Simulation summary

Zn2SiO4 (amorphous), reaction Si-O + CH3OH → Si-OCH3 + H-O of one molecule with one Si-O bond, at one 1.65 Å bond picked as typical, with the attacked Si bonded to 4 O, and the leaving O to 1 Si and 2 Zn at angles of 90° and 161° to the bond by PBE0-D3(BJ) on r2SCAN+rVV10 geometries (remark: a learned potential made the glass) → calculated Eg (Γ point, unreacted cell without the molecule) 4.84 eV, calculated zone-centre energy gap of the cell before the neighbouring molecule reacts 4.98 eV
the aqueous cleavage of the Si-Ge bond of Si(GeH3)3-GeH3 (a cluster model of SiGe) by HF2⁻ with NH4⁺, 3 further explicit waters, etchant at 1 mol/L, its parts already together, direct path with no adduct by ωB97M-V/C-PCM//B3LYP-D4 (remark: this method missed its lab check; ωB97M-V's barriers for Ge and SiGe are far above those from measured etch rates) → largest free energy barrier at 25 °C measured from the reactants or any preceding minimum 122.5 kJ mol⁻¹, decadic logarithm of the Eyring–Polanyi rate per bond in s⁻¹ at 25 °C with the pre-formed etchant complex at 1 mol dm⁻³ -8.7
beta-Ga2O3 (C2/m), Mg on Ga's site next to a vacancy of Ga, on the Ga site with 4 O neighbours at a mean 1.84 Å and the Ga site with 6 O neighbours at a mean 2.00 Å, net spin 2 μB at charge -2 and 1 μB at charge -3, in a metastable form at charge -2 by DFT (r2SCAN) (remark: the pair isn't bound at some charges; an unsure charge correction; the host also self-traps holes; its two charges lie on unlike sites; from an extrapolated curve; such barriers missed their lab check, and real ones can be far lower) → classical activation energy for hole capture at charge -3, from the CC diagram 0.18 eV
Si-O• near SiO2/Si(001) (model 3), 5.3 Å into the amorphous SiO2 from interface 1, total charge 0, reaction: O-H → bare O + H on a nearby anion by r2SCAN + harmonic transition-state theory (remark: one path at one site in one model; only H's modes are counted; no tunnelling; not checked against measurements) → ratio of forward rate constants for H and D, kf(H)/kf(D), at 125 °C 2.6, ratio of forward rate constants for H and D, kf(H)/kf(D), at 400 °C 2.0, H/D KIE for the reverse step at 125 °C 2.7, H/D KIE for the reverse step at 400 °C 2.0
NbC (niobium carbide) (#225), Sb in solid solution, rich limits set by the pure elements or spontaneous vacancies, ignoring other compounds by DFT (r2SCAN) (remark: this method missed its lab check; this route is in doubt) → Q (V_Nb mechanism, equilibrium, Nb-rich, from the most stable site) 7.74 eV, activation energy for C-vacancy-mediated diffusion at equilibrium under Nb-rich conditions, referenced to the most stable site 5.52 eV, activation energy for Nb-vacancy-mediated diffusion at equilibrium under C-rich conditions, referenced to the most stable site 7.68 eV, Q (V_C mechanism, equilibrium, C-rich, from the most stable site) 5.71 eV
a single Al adatom on Os(0001) by r2SCAN+rVV10 → shortest interatomic distance to Os at the top of the lowest hopping barrier 2.43 Å, Δz from the clean surface's topmost atom, at the saddle point of the hop with the lowest activation energy 1.94 Å, Bader charge at the saddle point of the lowest-barrier hop 1.25 e, absolute Hirshfeld spin moment of the adatom at the saddle point of the easiest hop 0.00 μB
isolated Hf atom adsorbed at the B-type ledge of Ir(111) (triangular microfacet geometry) by DFT (PBEsol) (remark: the same calculation in r2SCAN+rVV10 missed its lab check on metal adatoms) → E_ads(step foot) relative to the gas-phase atom (negative = exothermic) -9.429 eV
amorphous gallium zinc oxide with an atomic Ga:Zn ratio of 1:2, O atom (bonded to 3 Ga; 3.47 Å from the defect) at an O vacancy (charge +2; the missing O was bonded to 1 Ga and 2 Zn; nearest metals Zn at 1.7 Å, Ga at 2.6 Å, Zn at 3.1 Å, Zn at 3.2 Å and Ga at 3.3 Å) by HSE06 on r2SCAN geometries (remark: such values missed their lab check; a learned potential made the glass) → C_Q (e²qQ/h) of ¹⁷O 6.09 MHz
GeO2-on-germanium system with (001) substrate orientation, Ge atom (bonded to 3 Ge at 2.49 to 2.50 Å; 3.9 Å from the defect's centre; 0.6 Å into the Ge from the interface) at interstitial H (charge -1; 2.6 Å into the amorphous GeO2 from the interface) in a stack by PBEsol ΔSCF on HSE06 geometries (remark: atoms' shifts narrowly missed their lab check; one small model of the interface; atoms move off their sites; the H stays a proton, with its electrons on the stack's own atoms) → Ge 2p XPS chemical shift from the mean binding energy inside the defect-free germanium -0.91 eV, initial-state (IS) core-level shift ΔEIS of Ge 2p, with the mean binding energy inside the defect-free germanium taken as zero -1.00 eV, final-state relaxation part of the Ge 2p chemical shift vs. the average line inside defect-free germanium 0.09 eV
α-Al2O3 (R-3c), Pd on Al's site, charge 0, spin 1/2, about C1 symmetry, nucleus: Al with 6 O at 1.85 to 1.98 Å, 2.81 Å from the atom with the most spin by DD-PBE0 on HSE06 geometries → e²qQ/h of ²⁷Al 1.60 MHz, spin-up minus spin-down electron count in the atom's Voronoi cell -0.002 electrons
ZrN(100) + 7.2 S/nm² (adsorbed on the bare surface), removal of one surface atom as Zr(g), 0.84 nm² cell by r2SCAN+rVV10 (remark: not checked against measurements; a rebuilt layer, which a real surface needn't reach; an upper bound; the slab may be too thin) → energy required for removal at the least strongly held site found, any ligands being taken from the surface 10.58 eV
Ge at the (10-13)[1-210] symmetric tilt grain boundary in hcp Ru, substituting for Ru 2.3 Å from the boundary plane, one solute atom per 0.67 nm² by DFT (r2SCAN) (remark: this method missed its lab check) → impurity segregation energy with respect to the substitutional position in bulk Ru (negative = attractive) -0.20 eV
Ti-terminated TiN(111) surface, free of adsorbates, etch step O2(g) → 2 O (each on 3 Ti) (O2 breaking its O-O bond), 0.93 nm² cell by r2SCAN+rVV10 (remark: not checked against measurements; no saddle was found; r2SCAN+rVV10's magnetism here may be an artefact) → barrier height measured from the initial state of the reaction path 0.00 eV
AlTi2C (#194), vacancy-mediated migration of K, on Al's site, paired with a vacancy of Al by optB86b-vdW on r2SCAN geometries (remark: the same calculation in r2SCAN missed its lab check; a structure wasn't relaxed in its final electronic state) → activation energy of diffusion at a fixed vacancy concentration 0.49 eV
amorphous phase of In-Ga-Zn-O with 3:2:1 cation stoichiometry, O atom (neighbours Ga at 2.08 Å (which has 6 O), In at 2.12 Å (6 O), Ga at 2.19 Å (5 O), In at 2.28 Å (6 O); 3.9 Å from the defect) at interstitial H (charge -1; as H on metal; nearest metals Ga at 1.7 Å, Ga at 1.9 Å, Ga at 2.8 Å, Ga at 2.9 Å and In at 3.3 Å) by LAK ΔSCF on r2SCAN geometries (remark: not checked against measurements; a learned potential made the glass; usually not the lowest form at this charge; without the cell's charged background, about 0.2 eV higher per unit of positive charge) → O 1s core-level shift (CLS) from the mean O binding energy in the pristine film -0.69 eV
aqueous acid hydrolysis with H3O⁺ of the In–O bond of In(OH)2(H2O)–OSi(OH)3 (cluster model of In silicate), 3 further explicit waters, etchant at 1 mol/L, hydrolysis by ωB97M-V/SMD//B3LYP-D4 (remark: this method missed its lab check; includes the metal's uptake of water; the metal may hold too few waters; forms with a further bridge, which can be much lower, were left out) → product complex (PC) electronic energy relative to infinitely separated reactants -122.8 kJ mol⁻¹
amorphous indium gallium oxide with an atomic In:Ga ratio of 2:1, O atom (neighbours Ga at 2.04 Å (which has 5 O), In at 2.07 Å (5 O), In at 2.24 Å (4 O), In at 2.27 Å (5 O); 2.57 Å from the defect) at an O vacancy holding one H (charge -1; as H on metal; the missing O was bonded to 4 In; nearest metals In at 2.1 Å, In at 2.2 Å, In at 2.3 Å, In at 2.4 Å and Ga at 2.7 Å) by LAK ΔSCF on r2SCAN geometries (remark: not checked against measurements; a learned potential made the glass; it may ionize in a larger cell; metals trap two of the electrons, and in HSE06 such forms are almost never as stable as charge +1; without the cell's charged background, about 0.2 eV higher per unit of positive charge) → O 1s core-level shift (CLS) from the mean O binding energy in the pristine film -0.08 eV
amorphous In-Zn oxide (In:Zn = 2:1), Zn atom (bonded to 4 O at 1.88 to 1.99 Å), defect-free, quenched sample 7 by r2SCAN with semicore states (remark: such values missed their lab check; a learned potential made the glass) → ⁶⁷Zn quadrupolar coupling constant C_Q -22.4 MHz
activated complex in the gas-phase protolytic reaction NbI5 + (CH3)2NNH2 → Nb(CH3N(CH3)NH)I4 + HI, singlet path by ωB97X-D3(BJ) → H-I distance (forming bond) 2.14 Å, Mayer bond order of the developing hydrogen–iodine bond 0.45
Ta2AlC (P63/mmc), Mg migration by the interstitial mechanism by optB86b-vdW on r2SCAN geometries (remark: not checked against measurements) → migration barrier within the (001) plane 0.44 eV, upper-bound activation energy for migration in three dimensions 8.46 eV, solution energy at the highest saddle point, relative to bulk Mg 3.34 eV
InGaZnO4 quenched into the amorphous state at 3 K ps⁻¹, O atom (neighbours Ga at 1.87 Å (which has 4 O), Ga at 1.88 Å (4 O), In at 2.21 Å (5 O)), defect-free, quenched sample 6 by DFT (r2SCAN) (remark: not checked against measurements; a learned potential made the glass) → O 1s XPS binding energy shift (initial-state approximation) referenced to the mean of all O sites in the defect-free film 0.06 eV
amorphous indium zinc oxide with an atomic In:Zn ratio of 1:2, O atom (bonded to 1 In and 3 Zn; 3.25 Å from the defect) at interstitial H (charge -1; as H on metal; nearest metals Zn at 1.6 Å, Zn at 1.7 Å, In at 2.8 Å, Zn at 2.8 Å and Zn at 3.3 Å) by DFT (r2SCAN) (remark: such values missed their lab check; a learned potential made the glass; usually not the lowest form at this charge) → C_Q (e²qQ/h) of ¹⁷O -1.37 MHz, electric field gradient asymmetry parameter 0.23
TiB2 (titanium diboride) (#191), Re atom occupying a Ti lattice site by PBEsol on r2SCAN geometries (remark: not checked against measurements; may not be converged with the cell's size) → defect formation energy of dissolved Re, chemical potentials fixed by bulk Re and bulk Ti 3.08 eV
beta-silicon nitride, Re atom occupying a Si lattice site, charge +1, spin 1, about Cs symmetry, nucleus: Si with 4 N at 1.72 to 1.74 Å, 3.09 Å from the atom with the most spin, mean of 2 alike by PBEsol on HSE06 geometries → spin-up minus spin-down electron count in the atom's Voronoi cell 0.018 electrons
amorphous gallium zinc oxide with an atomic Ga:Zn ratio of 1:5, Zn atom (bonded to 4 O; 2.45 Å from the defect) at interstitial H (charge +1; as a hydroxyl; nearest metals Zn at 2.4 Å, Zn at 2.5 Å, Zn at 2.5 Å, Zn at 2.6 Å and Zn at 2.8 Å) by HSE06 on r2SCAN geometries (remark: such values missed their lab check; a learned potential made the glass; includes a lasting rearrangement of the glass) → ⁶⁷Zn quadrupolar coupling constant C_Q -17.8 MHz
a Si vacancy near the interface of SiO2 on 4H-SiC(11-20), 0.7 Å into the 4H-SiC from interface 1, at a site bonded to 3 C + 1 O by DFT (r2SCAN) (remark: one site in one model; the defect moves or rebonds away from this site; includes a wider rearrangement of the stack; its rebonding leaves an atom further out short of a bond; the same calculation in HSE06 missed its lab check) → U_eff (q = 0) -0.02 eV, U_eff (q = -1) 0.20 eV, U_eff (q = -2) 0.14 eV
a regular Si-Si bond with added H near the interface of SiO2 on Si0.75Ge0.25(001) strained to Si, 1.6 Å into the Si0.75Ge0.25 from interface 1 by hybrid DFT (HSE06) (remark: one site in one model; a metastable level; its depth differs with its charge; this method missed its lab check) → energy of the +1/0 transition level relative to the valence-band edge of Si0.75Ge0.25 0.63 eV, energy of the 0/-1 transition level relative to the valence-band edge of Si0.75Ge0.25 0.54 eV
surface reaction CH3CH2CH2CH3(a) → CH3CH2CH2CH2(a) + H(a) on the Si termination of TiSi(210) (unit cell axes b < c < a) by optB88-vdW//rev-vdW-DF2 (remark: the same calculation in rev-vdW-DF2 missed its lab check) → activation energy from the adsorbed reactant 1.19 eV, transition-state level on the energy profile, with the gas-phase reactant as zero 0.62 eV
TS1 for Si–O bond cleavage in Si(OSiH3)F2-OSiH3 (SiO2 cluster model) by aqueous OH⁻, 2 further explicit waters, etchant at 1 mol/L, associative path; at this point: Si-O forms and H transfer by B3LYP-D4/C-PCM → Si-O bond distance (bond to the leaving group) 1.609 Å, imaginary frequency magnitude 473 1/cm, Si-O distance (forming bond) 2.481 Å, angle θ between the incipient bond and the bond to the leaving group (LG) 81 degrees
bare ZnO(10-10) in the wurtzite structure, ordered monolayer of the alcohol C18H38O (R-OH → RO* + H*, R = octadecyl, H* on a surface anion), 2.98 molecules per nm², 1 per cell by BEEF-vdW on rev-vdW-DF2 geometries (remark: this kind of calculation missed its lab check; such changes were mostly too negative) → coating-induced vacuum level shift without band bending -0.67 eV
reactant complex of the gas-phase abstraction Ir(Me-amd)(CO)2 + Cl → Ir(CH3NC(CH2)NCH3)(CO)2 + HCl, doublet; Me-amd: N,N'-dimethylacetamidinate by ωB97X-D3(BJ) → entropy with respect to the infinitely separated reactants (298 K, 1 bar) -133.1 J/(mol K), iridium–chlorine interatomic distance for the additional bond joining the reactants 2.45 Å, bond order (Mayer) of the additional Ir···Cl bonding interaction between the reactants 0.72, sum of Hirshfeld atomic charges Σq over the fragment from reactant 1 0.34 e, Nα − Nβ on the first reactant fragment 0.78
cubic boron arsenide (#216), complex of a C atom occupying an As lattice site and a C atom occupying an As lattice site, charge 0, Cs symmetry, local vibrational mode: the 5th highest of 12 found about its light atoms, mainly a stretch of B-C, in a phonon gap by DFT (r2SCAN) (remark: its lab check passed, but had no case like this; the structure may be metastable in r2SCAN; a nearby empty level may soften the modes too much; further local modes may be missing) → ¹²C→¹³C isotope shift of the harmonic frequency with both defect C atoms substituted -2.8 1/cm, Δω_harm (¹¹B → ¹⁰B, one B at 1.81 Å from the defect C atom) 18.4 1/cm